rVV10 run on MgGeO₂ [P4/nmm, No. 129] (remark: without LO-TO splitting) finished: highest zone-center phonon = 649 cm-1
DFT-PBE run on cuprite (Cu₂O), biaxial ε_∥ = +1.6%, (110) plane finished: density = 5.921 g/cm³, mean distance to the nearest neighbour = 1.868 Å, shortest distance from Cu to its first shell of neighbours = 1.867 Å, longest distance from Cu to its first shell of neighbours = 1.872 Å, strain normal to the (110) plane = -2.792 % [experiment: unstrained Cu2O (cuprite, Pn-3m): density 5.9 g/cm³]
SevenNet-0+D3(BJ) (machine-learned potential) run on t-Te, biaxial ε_∥ = +1.5%, (10-10) plane (remark: doubtful) finished: energy relative to the unstrained cell = 0.664 meV/atom, mean in-plane stress, positive in tension = 0.254 GPa
DFT-PBEsol run on Rb2AgMnF6 [Fm-3m] finished: density of states within about 0.2 eV of the Fermi level = 0.210 states/eV per atom, spin polarisation near the Fermi level = 100 %, largest spin moment on one atom = 3.740 μB